Compound; Case; Theory; Remark; Log10 of the reaction probability per collision (100 °C, high-pressure limit); Log10 of the reaction probability per collision (200 °C, high-pressure limit); Log10 of the reaction probability per collision (300 °C, high-pressure limit); Log10 of the reaction probability per collision (400 °C, high-pressure limit)
the gas-phase silylation Cu(P(CH3)3)(acac) + Si2H6 → Cu(P(CH3)3)(SiH3) + SiH3OC(CH3)(CHC(CH3)(O)); acac: acetylacetonate; transition-state theory with Eckart tunneling on ωB97M-V//ωB97X-D3(BJ); not checked against measurements; -15.3; -13.5; -12.2; -11.4
gas-phase oxidative addition Pt(acac)2 + CH3CH2I → Pt(C2H5)(acac)2I; acac: acetylacetonate; transition-state theory with Eckart tunneling on ωB97M-V//ωB97X-D3(BJ); "this method missed its lab check on rates; may be far slower at low pressure; backside and radical paths weren't searched"; -29.3; -24.2; -20.8; -18.4
gas-phase formation of SiHClF2 and HCl from SiHCl2F and HF by protonolysis; -; transition-state theory with Eckart tunneling on ωB97M-V//ωB97X-D3(BJ); this method missed its lab check on rates; -18.2; -15.2; -13.3; -11.9
gas-phase ligand exchange Ir(CH2CHCHCH2)Cp + Al(CH3)3 → Ir(CH2CHCHCH2)(CH3) + Al(CH3)2Cp; -; transition-state theory with Eckart tunneling on ωB97M-V//ωB97X-D3(BJ); "not checked against measurements; in ωB97M-V at 300 °C it's limited by the products' separation, so only an upper bound"; -24.6; -19.1; -15.6; -13.6
gas-phase protolysis TiCpCl3 + CH3OH → Ti(CH3O)Cl3 + CpH; -; transition-state theory with Eckart tunneling on ωB97M-V//ωB97X-D3(BJ); "this method missed its lab check on rates; part of the path wasn't followed, so the barrier may be higher"; -20.6; -17.6; -15.6; -14.1
gas-phase ligand-exchange reaction TiHCl3 + SiH4 → TiH2Cl2 + SiH3Cl; -; transition-state theory with Eckart tunneling on ωB97M-V//ωB97X-D3(BJ); not checked against measurements; -18.3; -15.4; -13.4; -12.1
gas-phase abstraction Ni(EtCp)2 + CH3 → Ni(cyclo[C(CH2CH2)CHCHCHCH])(EtCp) + CH4; -; transition-state theory with Eckart tunneling on ωB97M-V//ωB97X-D3(BJ); "not checked against measurements; spin-contaminated"; -11.3; -10.2; -9.3; -8.6
gas-phase ligand-exchange reaction WH(O)2Cl + AlH3 → WH2(O)2 + AlH2Cl; -; transition-state theory with Eckart tunneling on ωB97M-V//ωB97X-D3(BJ); "not checked against measurements; in ωB97M-V at 300 °C it's limited by collisions, so only an upper bound; overstated, as the saddle lies below the reactants; the pair may be trapped as a complex"; 0.0; 0.0; 0.0; 0.0
gas-phase ligand exchange MoO2I2 + Al(N(CH3)2)3 → MoO2(N(CH3)2)I + Al(N(CH3)2)2I; -; transition-state theory with Eckart tunneling on ωB97M-V//ωB97X-D3(BJ); "not checked against measurements; overstated, as the saddle lies below the reactants; the pair may be trapped as a complex"; -1.1; -2.4; -3.3; -3.9